compound; case; method; remark; saddle-point energy relative to the initial site, ZPE not included [eV]
inward diffusion of F at the Rh(100) surface; the most weakly bound atom of an adsorbed layer of 10.4 F atoms/nm² (6 per cell), with the others left on the surface, from its most stable site up to 2.15 Å deep to that 2.15 to 4.3 Å deep; BEEF-vdW on rescaled rev-vdW-DF2 geometries; "not checked against measurements; metastable, as a structure with another adatom moved lies lower; the saddle leads to a state with a displaced host atom; the saddle leads to a state with another adatom moved; not the effective barrier, as the route passes a lower minimum that would trap the atom"; 2.44
S out-diffusion at Si-terminated PtSi(011); b < a < c setting, 1.3 S/nm², from the most stable site 2.37–4.73 Å deep to the most stable site within 2.37 Å of the surface; r²SCAN+rVV10 on rescaled rev-vdW-DF2 geometries; "not checked against measurements; metastable, as a structure with a displaced host atom lies lower; the saddle leads to a state with a displaced host atom; not the effective barrier, as the route passes a lower minimum that would trap the atom"; 0.49
outward diffusion of C at the Ni/Si-terminated NiSi(111) surface; axes b < a < c, 1.3 C atoms/nm², from its most stable site 2.15 to 4.3 Å deep to that up to 2.15 Å deep; BEEF-vdW on rescaled rev-vdW-DF2 geometries; "not checked against measurements; not the effective barrier, as the route passes a lower minimum that would trap the atom"; 0.79
inward diffusion of H on N-terminated ε-TaN (10-11); 9.5 H/nm² adlayer (8/cell), weakest-bound atom, subsurface ≤ 2.15 Å deep → 2.15–4.3 Å deep, most stable site of each range, rest on the surface; r²SCAN+rVV10 on rescaled rev-vdW-DF2 geometries; "not checked against measurements; not the effective barrier, as the route passes a lower minimum that would trap the atom"; 2.25
upward diffusion of subsurface oxygen at the Al/Ir-terminated (110) facet of IrAl; most weakly bound atom of a 9.8 atoms/nm² O adlayer (5 per cell), the rest remaining adsorbed, from its most stable site at a depth of 2.15–4.3 Å to its most stable subsurface site within 2.15 Å of the surface; r²SCAN+rVV10 on rescaled rev-vdW-DF2 geometries; "not checked against measurements; a whole plane shifted sideways, so it may depend on the slab's size; metastable, as a structure with a displaced host atom lies lower; a lower minimum on the inner side makes the barrier from there higher; the saddle leads to a state with a displaced host atom; not the effective barrier, as the route passes a lower minimum that would trap the atom"; 0.71
inward diffusion of B at the Co/Si-terminated CoSi(100) surface; 1.3 B atoms/nm², from its most stable site up to 2.15 Å deep to that 2.15 to 4.3 Å deep; BEEF-vdW on rescaled rev-vdW-DF2 geometries; "not checked against measurements; a host atom moved far off its site; metastable, as a structure with a displaced host atom lies lower; the saddle leads to a state with a displaced host atom; not the effective barrier, as the route passes a lower minimum that would trap the atom"; 0.85
hydrogen in-diffusion at Ir(111); 10.3 H/nm² adlayer (6/cell), weakest-bound atom, subsurface ≤ 2.15 Å deep → 2.15–4.3 Å deep, most stable site of each range, rest on the surface; RPBE on rescaled rev-vdW-DF2 geometries; "not checked against measurements; metastable, as a structure with another adatom moved lies lower; not the effective barrier, as the route passes a lower minimum that would trap the atom"; 0.29
O ingress at the Sc-terminated (010) face of ScSi; axes c < a < b, the most weakly bound atom of an adsorbed layer of 10.3 O atoms/nm² (6 per cell), with the others left on the surface, from its most stable site up to 2.15 Å deep to that 2.15 to 4.3 Å deep; RPBE on rescaled rev-vdW-DF2 geometries; "not checked against measurements; a whole plane shifted sideways, so it may depend on the slab's size; metastable, as a structure with another adatom moved lies lower; the saddle leads to a state with a displaced host atom; not the effective barrier, as the route passes a lower minimum that would trap the atom"; 0.69
upward diffusion of subsurface silicon at the Al/Sc-terminated (111) facet of Al3Sc; 1.1 Si/nm², subsurface (≤ 2.15 Å deep) → surface, most stable site of each; BEEF-vdW on rescaled rev-vdW-DF2 geometries; "not checked against measurements; metastable, as a structure with a displaced host atom lies lower; the saddle leads to a state with a displaced host atom; not the effective barrier, as the route passes a lower minimum that would trap the atom"; 0.08
F out-diffusion at Al-terminated RuAl(100); most weakly bound atom of a 5.6 atoms/nm² F adlayer (4 per cell), the rest remaining adsorbed, from its most stable site at a depth of 2.15–4.3 Å to its most stable subsurface site within 2.15 Å of the surface; rev-vdW-DF2; "not checked against measurements; the shallow and deep sites lie at nearly one depth; the saddle leads to a state with another adatom moved; not the effective barrier, as the route passes a lower minimum that would trap the atom"; 0.01
outward hopping of atomic O at the Pd(111) facet; subsurface (up to 2.15 Å deep) → surface, most stable site of each, for the weakest-bound O at 15.1 atoms/nm² (9/cell), others still adsorbed; RPBE on rescaled rev-vdW-DF2 geometries; "not checked against measurements; a host atom moved far off its site; metastable, as a structure with a displaced host atom lies over 1 eV lower; the highest saddle may be that of a move along the surface; the saddle leads to a state with a displaced host atom; not the effective barrier, as the route passes a lower minimum that would trap the atom"; 1.39
C ingress at the Al-terminated (100) face of NiAl; 1.5 C nm⁻², initial state: lowest-energy site ≤ 2.15 Å deep, final state: lowest-energy site 2.15–4.3 Å deep; BEEF-vdW on rescaled rev-vdW-DF2 geometries; "not checked against measurements; a host atom moved far off its site; metastable, as a structure with a displaced host atom lies lower; not the effective barrier, as the route passes a lower minimum that would trap the atom"; 0.74
outward hopping of atomic O at the Pt(111) facet; subsurface (up to 2.15 Å deep) → surface, most stable site of each, for the weakest-bound O at 14.8 atoms/nm² (7/cell), others still adsorbed; rev-vdW-DF2; "not checked against measurements; a host atom moved far off its site; metastable, as a structure with a displaced host atom lies lower; the saddle leads to a state with a displaced host atom; not the effective barrier, as the route passes a lower minimum that would trap the atom"; 1.27
inward diffusion of C at the C49-TiSi2(021) surface terminated by Si; axes a < c < b, 1.2 C atoms/nm², from its most stable site up to 2.37 Å deep to that 2.37 to 4.73 Å deep; BEEF-vdW on rescaled rev-vdW-DF2 geometries; "not checked against measurements; the real surface would probably be partly covered by its own adatoms; a lower route may have been missed; not the effective barrier, as the route passes a lower minimum that would trap the atom"; 2.68
inward diffusion of N at the Cu(100) surface; the most weakly bound atom of an adsorbed layer of 5.1 N atoms/nm² (3 per cell), with the others left on the surface, from its most stable site up to 2.15 Å deep to that 2.15 to 4.3 Å deep; RPBE on rescaled rev-vdW-DF2 geometries; "not checked against measurements; not the effective barrier, as the route passes a lower minimum that would trap the atom"; 1.19
S out-diffusion at Si-terminated TaSi2(10-12); S areal density 1.0 nm⁻², from the energetically preferred site 2.15–4.3 Å below the surface to that in the top 2.15 Å; rev-vdW-DF2; "not checked against measurements; a host atom moved far off its site; metastable, as a structure with a displaced host atom lies over 1 eV lower; the saddle leads to a state with a displaced host atom; not the effective barrier, as the route passes a lower minimum that would trap the atom"; 0.08